According to rev-vdW-DF2, SiHCl(a) → SiH(a) + Cl(a) on Ti$_5$Si$_3$(0001)-Si/Ti (remark: not checked against measurements; the program warned about an electronic state) has a reaction energy (each species adsorbed separately) of -1.10 eV.
According to r2SCAN on r2SCAN+rVV10 geometries, the reaction Si-CH3 + H2S → Si-SH + CH4 of one molecule with one Si-CH3 bond in porous carbon-doped oxide (SiCOH) with a methyl-to-silicon ratio of 2:3 (Si$_{27}$C$_{18}$O$_{45}$H$_{54}$ supercell) (for one representative 1.84 Å Si–C bond, attacked Si coordinated by 3 O and 1 C, leaving C by 3 H and 1 Si, at 110°, 111° and 111° to the breaking bond) (remark: the same calculation in r2SCAN+rVV10 missed its lab check on reaction energies; the glass is a bond-switching model) has a reaction energy (from the free gas and the empty glass, with the by-product removed to the gas, negative if favourable) of -0.62 eV.
According to optB88-vdW//rev-vdW-DF2, the dissociation of adsorbed CH$_2$CHCCH into adsorbed CHCHCCH and H on Mo/Si-terminated tetragonal MoSi$_2$(110) (remark: not checked against measurements) has a reaction energy (each species adsorbed separately) of 0.17 eV.
At the r2SCAN+rVV10 level, the reaction C5H5* + H* → CpH (ligand's removal by adsorbed hydrogen; following CpH → C5H5* + H*) on Al(111) surface, no adsorbates or surface termination groups (1.10 nm² supercell) (remark: not checked against measurements) shows a reaction energy (to the separated products) of 0.40 eV, a reaction energy (to the adsorbed products, before desorption) of -0.31 eV and a desorption energy of the gaseous product of 0.71 eV.
According to rev-vdW-DF2, the reaction HI* → H* + I* on Ru(0001) precovered with 1.3 hfac per nm² (1.59 nm² cell, hfac: hexafluoroacetylacetonate) (remark: not checked against measurements) has a reaction energy (each species adsorbed separately) of -2.19 eV.
At the optB88-vdW//rev-vdW-DF2 level, H transfer from adsorbed Si$_3$H$_8$ to the Ni/Si-terminated NiSi(010) surface (unit cell with b < a < c) to give SiH$_3$SiHSiH$_3$* and H* (remark: not checked against measurements; an adsorbate has partly split; the surface itself rearranges) shows a reaction energy (each species adsorbed separately) of -0.89 eV.
According to PBE0-D3(BJ) on r2SCAN+rVV10 geometries, the reaction S-S + H2 → S-H + H-S of one molecule with one S-S bond in GeS$_2$ in the amorphous state (at one 2.06 Å bond picked for a low transition state, for a low product and as typical, with the attacked S bonded to 1 S and 1 Ge, and the leaving S to 1 S and 1 Ge at an angle of 101° to the bond) (remark: the same calculation in r2SCAN+rVV10 missed its lab check on reaction energies; a learned potential made the glass) has a reaction energy (from the free gas and the empty glass, negative if favourable) of -1.30 eV.
At the r2SCAN+rVV10 level, the etch step *AsH2 + *AsH → *As + AsH3(g) (AsH3 forming from AsH2 and a neighbouring AsH; once the site has reacted with 3 HBr) on adsorbate-free GaAs(110) (cell area 1.35 nm²) (remark: not checked against measurements; the initial surface may have a lower form; the product's form varies between like surfaces) shows a reaction energy (to the separated products) of 1.40 eV and a reaction energy (to the adsorbed products, before desorption) of 0.37 eV.
At the r2SCAN+rVV10//rev-vdW-DF2 level, RuH$_2$(PF$_3$)$_3$(a) → RuH(PF$_3$)$_3$(a) + H(a) on RuAl(110)-Al/Ru (remark: this method puts whole depositions too far uphill; the slab's lower magnetic state isn't used) shows a reaction energy (each species adsorbed separately) of -0.32 eV.
At the optB88-vdW//rev-vdW-DF2 level, the reaction Co(tmeda)Cl2* + Si* → Co(tmeda)Cl* + SiCl* on Co/Si-terminated CoSi2(110) (tmeda: tetramethylethylenediamine) (remark: this method puts whole depositions too far uphill) shows a reaction energy (each species adsorbed separately) of -0.91 eV.
According to rev-vdW-DF2 on r2SCAN+rVV10 geometries, the reaction Ge-Se + NH3 → Ge-NH2 + H-Se of one molecule with one Ge-Se bond in GeSe in the amorphous state (one bond selected for low E$_{product}$, r = 2.51 Å, θ(Ge–Se–Ge) = 101°, nearest neighbors of attacked Ge: 3 Se, of leaving Se: 2 Ge) (remark: the same calculation in r2SCAN+rVV10 missed its lab check on reaction energies; a learned potential made the glass; other bonds change too; the attacked bond doesn't fully break) has a reaction energy (from the free gas and the empty glass, negative if favourable) of 0.75 eV.
According to optB88-vdW//rev-vdW-DF2, the reaction Ni(CH3CH(CH2)NCHCHNCH(CH3)CH3)* → Ni* + CH3CH(CH2)NCHCHNCH(CH3)CH3* on Al-terminated NiAl(100) (remark: this method puts whole depositions too far uphill) has a reaction energy (each species adsorbed separately) of -0.30 eV.